Compound, System, Method, Remark, Molecular adsorption energy (negative if bound) [eV]
amorphous Si3N4 with 4.3 NH2 and 4.3 NH per nm², "MoCl5 adsorbed on a full inhibitor layer of pinacolborane (bound by HBpin + H* → BC6H12O2* + H2; 1.7 per nm²), less one molecule per cell,, 1.16 nm² cell", rev-vdW-DF2//r2SCAN+rVV10, not checked against measurements; one patch of a glass that a learned potential made; the slab has a lower form, -1.46